{"compound": "strontium gold aluminum arsenide SrAu5Al2As", "space_group": "I4mm", "method": "r2SCAN", "net moment [μB/atom]": 0.00}
{"compound": "LiMg2N7Si4", "space_group": "P21", "method": "HSE06", "computed band gap [eV]": 5.85}
{"compound": "MoNPSe3", "space_group": "Pm", "method": "r2SCAN+rVV10", "net moment [μB/atom]": 0.00}
{"compound": "O7STi2", "space_group": "C2", "method": "r2SCAN+rVV10", "density [g/cm³]": 3.67, "energy above competing phases [meV/atom]": 17, "cohesive energy [eV/atom]": 5.87}
{"compound": "CuI6ORu2", "space_group": "Immm", "method": "r2SCAN+rVV10", "energy of formation [eV/atom]": -0.15}
{"compound": "NaMnAs", "space_group": "P4/nmm", "system": "double counting: following, kelvin: 600", "method": "PBEsol+DMFT at 600 K", "magnetic ions' share of the states at the poorer edge of the gap by DMFT, taken as 0 if there is no gap or a wide band sets it [%]": 26}
{"compound": "Ca3Zn2S5", "space_group": "Pnma", "system": "(110) surface", "method": "r2SCAN", "surface energy [J/m2]": 0.77}
{"compound": "intermetallic Co6Ni3In14", "space_group": "C222", "method": "LDA", "energy of formation [eV/atom]": -0.03}
{"compound": "Zn3Fe2SiS8", "space_group": "Aem2", "method": "r2SCAN", "net moment [μB/atom]": 0.00}
{"compound": "(01-12) intermetallic Sm2Mn2Co15 surface", "space_group": "R-3m", "method": "r2SCAN", "surface energy [J/m2]": 2.06}
{"compound": "AsGaGe2", "space_group": "R3m", "method": "HSE06", "computed least direct gap [eV]": 0.89}
{"compound": "K2NaFe3O6", "space_group": "Cmc21", "method": "r2SCAN+U", "net moment [μB/atom]": 0.00}
{"compound": "IIn2Na7O10", "space_group": "C2/m", "method": "r2SCAN", "shear modulus [GPa]": 46, "Young's modulus [GPa]": 116}
{"compound": "As2Se5Zr", "space_group": "P-1", "method": "the learned potential PET-MAD, at its own relaxed structure and not DFT's", "volume in a learned potential, at its own relaxed structure [Å³ per atom]": 27.96, "formation energy in a learned potential, at its own relaxed structures [eV per atom]": -0.673, "energy above rivals in a learned potential, at its own relaxed structures [meV per atom]": 9}
{"compound": "lanthanum chromium sulfide LaCrS3", "space_group": "Pnma", "method": "a test of r2SCAN's magnetic order (no splitting calculated)", "mean altermagnetic splitting in HSE06 [eV]": 0.000}
{"compound": "potassium iridium oxide KIrO4", "space_group": "I41/amd", "method": "HSE06", "computed least direct gap [eV]": 2.03}